DFT results

Q: What does LAK on r²SCAN geometries give for an O atom (bonded to 3 Ga; 3.69 Å from the defect) (the higher in coupling of 2 such) at interstitial H (charge +1; as a hydroxyl; nearest metals Zn at 2.3 Å, Ga at 2.4 Å, Zn at 2.5 Å, Ga at 2.7 Å and Ga at 3.2 Å) in non-crystalline Ga-Zn oxide of metal composition Ga:Zn = 2:1 (remark: such values missed their lab check; a learned potential made the glass; includes a lasting rearrangement of the glass)?
A: The quadrupole coupling C_Q of ¹⁷O is 5.24 MHz.